Simulation summary

formula, case, method, remark, ¹⁷O quadrupole coupling C_Q (eQV_zz/h) [MHz]
amorphous InGaZnO4, "O atom (bonded to 2 In, 1 Ga and 1 Zn; 3.99 Å from the defect) at interstitial H (charge -1; as a hydroxyl; nearest metals Zn at 2.2 Å, Zn at 2.4 Å, In at 2.8 Å, Ga at 2.9 Å and Zn at 3.1 Å)", HSE06 on r2SCAN geometries, "such values missed their lab check; a learned potential made the glass; metals trap two of the electrons, and in HSE06 such forms are almost never as stable as charge +1; includes a lasting rearrangement of the glass", -3.08